DFT results

Compound  Symmetry  System  Functional  Remark  Hole eff. mass (directional harmonic avg.) [mₑ]
Sr2HfTiO6  No. 123  +3% [100] uniaxial strain, lateral dimensions fixed  GGA-PBE  -  1.278
SnPbHf2O6  No. 38  -  r²SCAN  -  0.602
Mg3SSe2  Imm2  -  GGA-PBE  doubtful  1.067
Ga2GeSiO7  No. 8  -  PBE+D3(BJ)  doubtful  2.100